Calculated properties

## (111) Cu3Au-type Ni$_{3}$In surface, 4.3 Å thin film
PET-OMat-S (machine-learned potential) results
E$_{surf}$: 1.28 J/m2

## Ni3Si in Pm-3m, (111) surface, 10.1 Å film
DFT (PBEsol) results
remark: doubtful: it includes the strain energy of another functional's geometry
E$_{surf}$: 2.29 J/m2

## (010) monoclinic HfO$_{2}$ surface, 10.4 Å thin film
MACE-MPA-0 (machine-learned potential) results
E$_{surf}$: 2.38 J/m2

## (100) Co$_{3}$Ag surface in I4/mmm, 7.4 Å thin film
MACE-MPA-0 (machine-learned potential) results
E$_{surf}$: 1.55 J/m2

## (100) Ba$_{2}$Mn$_{2}$OSe$_{2}$F$_{2}$ surface in I4/mmm, 6.4 Å thin film
AM05 results
remark: doubtful: it includes the strain energy of another functional's geometry
E$_{surf}$: 0.78 J/m2

## (110) cubic BP surface, 9.6 Å thin film
SCAN results
remark: doubtful: it includes the strain energy of another functional's geometry
E$_{surf}$: 2.14 J/m2

## (0001) C40 NbSi$_{2}$ surface in P6$_{4}$22, 8.8 Å thin film
MACE-MPA-0 (machine-learned potential) results
E$_{surf}$: 1.95 J/m2

## (11$\bar{2}$0) NiAs-type IrSn surface, 4.0 Å thin film
DFT (PBEsol) results
remark: doubtful: it includes the strain energy of another functional's geometry
E$_{surf}$: 1.61 J/m2

## (010) Te$_{2}$GeO$_{6}$ surface in P2$_{1}$/c, 10.3 Å thin film
r2SCAN meta-GGA results
remark: doubtful: it includes the strain energy of another functional's geometry
E$_{surf}$: 0.96 J/m2

## (11$\bar{2}$0) Hg$_{2}$SeTe surface in P3m1, 6.7 Å thin film
r2SCAN+SOC results
remark: doubtful: it includes the strain energy of another functional's geometry
E$_{surf}$: 0.12 J/m2

## (110) Sc$_{2}$Ta$_{2}$GaAs surface in F222, 11.4 Å thin film
PET-OMAD-S (machine-learned potential) results
E$_{surf}$: 1.82 J/m2

## (110) Co$_{2}$PdNi$_{2}$ surface in I4mm, 5.3 Å thin film
r2SCAN meta-GGA results
remark: doubtful: it includes the strain energy of another functional's geometry
E$_{surf}$: 2.09 J/m2

## ScInN2 in R-3m, (11-20) surface, 4.9 Å film
PET-OMat-S (machine-learned potential) results
E$_{surf}$: 2.06 J/m2

## (010) PtNiGeSi surface in P2$_{1}$/m, 5.3 Å thin film
DFT (PBEsol) results
E$_{surf}$: 1.70 J/m2

## FeCo4 in I4/mmm, (110) surface, 3.5 Å film
MACE-MPA-0 (machine-learned potential) results
E$_{surf}$: 2.38 J/m2

## GaAlSb2 in R3m, (11-20) surface, 8.8 Å film
PET-OMat-S+D3(BJ) (machine-learned potential) results
E$_{surf}$: 0.71 J/m2

## (010) SnGeSiN$_{4}$ surface in P2$_{1}$/m, 7.9 Å thin film
PET-OMat-S (machine-learned potential) results
E$_{surf}$: 1.71 J/m2

## FeNiS4 in P2/m, (110) surface, 10.8 Å film
MACE-MPA-0 (machine-learned potential) results
E$_{surf}$: 0.35 J/m2

## (010) MgZn$_{3}$O$_{4}$ surface in Amm2, 11.9 Å thin film
SevenNet-0 (machine-learned potential) results
E$_{surf}$: 2.41 J/m2

## (100) Sc$_{2}$In$_{2}$AlN$_{5}$ surface in C2/m, 18.3 Å thin film
PET-OMat-S (machine-learned potential) results
E$_{surf}$: 2.18 J/m2

## (001) NiBi$_{2}$ surface in C2/m, 21.8 Å thin film
DFT (PBEsol) results
remark: doubtful: it includes the strain energy of another functional's geometry
E$_{surf}$: 0.38 J/m2

## ZrO2 in Pca21, (010) surface, 5.1 Å film
SevenNet-l3i5+D3(BJ) (machine-learned potential) results
E$_{surf}$: 1.78 J/m2
observed: ZrO2 (monoclinic, P21/c): mean surface energy 3.4 J/m² (surface enthalpy, anhydrous surface, averaged over facets, calorimetry on nanoparticles)

## AgCuAl2 in P4mm, (110) surface, 9.9 Å film
EAM (force field) results
E$_{surf}$: 1.13 J/m2

## (100) WGe$_{2}$ surface in I4/mmm, 8.4 Å thin film
r2SCAN+rVV10 results
remark: doubtful: it includes the strain energy of another functional's geometry
E$_{surf}$: 2.30 J/m2